| compound | symmetry | case | functional | remark | result |
|---|---|---|---|---|---|
| amorphous phase of InGaZnO4 (3 K/ps quench) | - | Ga atom (bonded to 4 O; 3.60 Å from the defect) at an O vacancy (charge 0; the missing O was bonded to 2 In, 1 Ga and 1 Zn; nearest metals Zn at 1.5 Å, In at 1.9 Å, Ga at 2.1 Å, In at 3.0 Å and Ga at 3.6 Å) | HSE06 on r²SCAN geometries | such values missed their lab check; a learned potential made the glass; includes a lasting rearrangement of the glass | quadrupole coupling C_Q of ⁷¹Ga 20.3 MHz |
| monoclinic HfO2 | - | W on the Hf site, charge -2, spin 1, about C1 symmetry, nucleus: Hf with 7 O at 2.04 to 2.25 Å, 3.45 Å from the atom with the most spin | HSE | hardly checked against measurements for such a metal; this charge is never the stable one; the isotropic part lacks core polarization | principal ¹⁷⁷Hf hyperfine value (smallest in size) 12.2 MHz; principal ¹⁷⁷Hf hyperfine value (middle in size) 12.7 MHz; principal ¹⁷⁷Hf hyperfine value (largest in size) 13.3 MHz |
| pristine TiN (100) facet | - | C atom (in C4F5; bonded to 2 C, and to Ti of the surface) of reacted hexafluorobutadiene (split into C4F5 (on Ti) and F (on Ti)), at a coverage of 0.86/nm² | PBEsol ΔSCF on r²SCAN+rVV10 geometries | its lab check passed, but had no case like this; other products may be lower | core-level C 1s binding energy (from the Fermi level, calibrated to one measured line) 284.20 eV |
| gas-phase reaction Sc(Me-amd)3 → Sc(CH3NC(CH3)NCH2)(Me-amd) + HMe-amd | - | HMe-amd: N,N'-dimethylacetamidine, Me-amd: N,N'-dimethylacetamidinate | ωB97M-V//PBE0-D3(BJ) | this method missed its lab check on main-group barriers; the saddle lies below the separated products; a bond opens before this saddle, over an unknown barrier | activation enthalpy at 298 K (one step) 212.3 kJ/mol |
| transition state in the aqueous oxidation of the Si-Si bond of SiH2(SiH3)-SiH3 (a cluster model of silicon) by H2O2 with HCl | - | 3 further explicit waters, etchant at 1 mol/L, its parts already together, one-step oxidation; at this point: 2 Si-O bonds form, Si-Si breaks, O-O breaks and H transfer | B3LYP-D4/C-PCM | - | Si-Si distance (bond to the leaving group) 2.447 Å; magnitude of the imaginary frequency 617 cm-1; Si-O distance (forming bond) 2.641 Å; angle between the forming bond and the bond to the leaving group 48 degrees |
| Zn diffusion within the Σ5 symmetric tilt grain boundary with (310) boundary plane and [001] tilt axis in fcc Cu | - | - | RPBE | the same calculation in r2SCAN missed its lab check; may depend on the cell's width | migration barrier of the Zn interstitial or interstitialcy (along [1-30]) 0.69 eV |
| SrZn5 | P6/mmm | r2SCAN structure | r²SCAN+SOC | - | ballistic conductance per area (across the (0001) plane) 0.587 ×10¹⁵ S/m²; ballistic conductance per area (across the (10-10) plane) 0.535 ×10¹⁵ S/m²; ballistic conductance per area (across the (11-20) plane) 0.562 ×10¹⁵ S/m²; ballistic conductance per area (across the (10-11) plane) 0.642 ×10¹⁵ S/m² |
| gas-phase dissociative ionization e⁻ + GaMe2(hfac) → GaMe(hfac)⁺ + CH3 + 2 e⁻ | - | hfac: hexafluoroacetylacetonato | PBE0-D3(BJ)//ωB97X-D3(BJ) | not checked against measurements | thermochemical threshold energy at 0 K 9.60 eV |
| TiNi2Cu intermetallic | Pmmn, no. 59 | in the setting with a < b | GGA-PBEsol | not checked against measurements | ballistic conductance per area (across the (111) plane) 0.641 ×10¹⁵ S/m²; ballistic conductance per area (mean over all planes) 0.646 ×10¹⁵ S/m² |
| 3R-MoS2 | R3m, no. 160 | B on the Mo site | HSE | not checked against measurements | highest stable charge 0.00 e; lowest stable charge -2 e |
| gas-phase reaction P(CH3)3 → P(CH3)2 + CH3 | - | - | a collision-limit estimate on ωB97M(2)//PBE0-D3(BJ) with Lindemann falloff | not checked against measurements | log10 of an upper bound on the rate constant in s⁻¹ (300 °C, in 100 Pa of N2) -9.7 |
| gas-phase abstraction pathway from RhCl(CO)2 + SiH3 to Rh(CO)2 + SiH3Cl | - | - | ωB97X-D3(BJ) | - | activation entropy at 298 K and 1 bar (from separated reactants, doublet path) -150.2 J/(mol K); zero-point contribution to the activation enthalpy (from separated reactants, doublet path) 7.5 kJ/mol |
| gas-phase dissociative ionization e⁻ + tBuCOOH → (CH3)3CCO2 + H⁺ + 2 e⁻ | - | parent molecule: pivalic acid | CCSD(T)//ωB97X-D3(BJ) | - | thermochemical threshold energy at 0 K 18.24 eV |
| Cl2 adsorbed on the clean Si-Co-Si-terminated CoSi2(111) surface | - | coverage 0.91 per nm², reacted: split into 2 × Cl (on Co and Si), 1 Cl-Cl bond opened | r²SCAN+rVV10 | not checked against measurements | reactive adsorption energy from the gas (negative if exothermic) -4.30 eV |
| amorphous phase of In-Ga-Zn-O with 1:2:1 cation stoichiometry | - | O atom (bonded to 1 In, 1 Ga and 1 Zn; 3.36 Å from the defect) at interstitial H (charge -1; as a hydroxyl; nearest metals In at 2.5 Å, In at 2.6 Å, In at 2.6 Å, Ga at 2.9 Å and In at 3.0 Å) | HSE06 on r²SCAN geometries | such values missed their lab check; a learned potential made the glass; it may ionize in a larger cell; metals trap two of the electrons, and in HSE06 such forms are almost never as stable as charge +1; includes a lasting rearrangement of the glass | quadrupole coupling C_Q of ¹⁷O 6.23 MHz |
| Al2O3/SiO2/Si(001) | - | O atom (bonded to 2 Si at 1.61 to 1.65 Å with an angle of 138°; 3.4 Å from the defect's centre; 0.8 Å into the amorphous SiO2 from the Si/SiO2 interface at the channel's lower face) at a Si dangling bond (backed by three Si) (charge 0; spin moment 1 μB; 0.7 Å into the Si from the Si/SiO2 interface at the channel's lower face) in a stack | PBEsol ΔSCF on HSE06 geometries | atoms' shifts narrowly missed their lab check; one small model of the interface; the mean of any spin-split line | core-level O 1s binding-energy shift (relative to the mean line inside the amorphous SiO2 on the channel's upper face without the defect) -1.04 eV |
| surface reaction CH2OH(a) → CHOH(a) + H(a) on the N termination of ε-TaN(10-11) | - | - | r²SCAN+rVV10//rev-vdW-DF2 | not checked against measurements | reaction energy (each species adsorbed separately) -0.55 eV |
| cleavage of the In–As bond by aqueous OH⁻ in the InCl2(H2O)-AsH2 cluster model of InAs | - | hydrolytic pathway, 1 M etchant, 3 added explicit waters | ωB97M-V/SMD//B3LYP-D4 | this method missed its lab check; the metal has fewer neighbors than in many solids, so may react far more easily than its film; the metal may hold too few waters; ωB97M-V's barriers on metals are below measured ones | gas-phase electronic part of the Gibbs energy barrier at 25 °C 180.5 kJ/mol; continuum solvation part of the Gibbs energy barrier at 25 °C -56.7 kJ/mol; zero-point part of the Gibbs energy barrier at 25 °C -13.4 kJ/mol; thermal enthalpy part of the Gibbs energy barrier at 25 °C -3.3 kJ/mol; entropic (-TΔS) part of the Gibbs energy barrier at 25 °C 7.8 kJ/mol |
| zinc blende InP | F-43m, no. 216 | As on the In site, lowest-energy configuration for each charge state | HSE | - | relaxation volume (charge 0) 0.5 Å³; slope of the formation energy with tensile biaxial strain in the (001) plane (charge 0) -2 meV/%; slope of the formation energy with tensile strain under uniaxial stress along [110] (charge 0) -1 meV/% |
| Si(001)/Si4O5N2 system | - | Si dangling bond (backed by three Si, a centre of the Pb family) with added F near the interface, 0.9 Å from interface 1 on the Si side | HSE | one site in one model; the site was built around H, so may be tight; a lower structure may be missing; not checked against measurements | passivation reaction energy (negative if exothermic) exchanging atoms with F2 molecules (Fermi level at mid-gap of Si) -4.34 eV; passivation reaction energy (negative if exothermic) from HF, releasing 1/2 H2 (Fermi level at mid-gap of Si) -1.44 eV |
| atomic F adsorbed on fluorinated monoclinic ZrO2(001), with 7.5 bridging F per nm² | - | surface coverage 0.93 /nm² | r²SCAN+rVV10 | - | deformation energy of the surface 1.46 eV; interaction energy of the deformed adsorbate and surface -3.64 eV; nonlocal dispersion term of the adsorption energy -0.09 eV; zero-point energy change on adsorption 0.05 eV; highest harmonic wavenumber of the adsorbate 602 cm-1 |
| amorphous In-Ga-Zn oxide (In:Ga:Zn = 5:1:6) | - | Zn atom (bonded to 5 O at 1.94 to 2.47 Å), defect-free, quenched sample 3 | r²SCAN with semicore states | such values missed their lab check; a learned potential made the glass | quadrupole coupling C_Q of ⁶⁷Zn 18.3 MHz |
| unpassivated, adsorbate-free Ge(001) surface, 2×1 | - | reaction BH3(g) → BH2* + H* (dissociative adsorption; BH2 goes to the Ge atom and H to the Si atom) at the two atoms of one dimer (bare Ge and bare Si), lateral cell area of 2.56 nm² | RPBE//r²SCAN+rVV10 | r2SCAN+rVV10 missed its lab check on barriers | activation barrier (from the adsorbed state) 0.14 eV; transition-state energy (relative to the separated reactants) -1.05 eV |
| thiophene adsorbed on amorphous Al2O3 with 7.2 OH per nm² | - | intact molecule, surface coverage 0.90 nm^-2 | rev-vdW-DF2//r²SCAN+rVV10 | not checked against measurements; one small patch, and a learned potential made the glass; the surface is metastable, as it has a lower form; a bond of the surface opens | adsorption energy (negative if bound) -0.64 eV |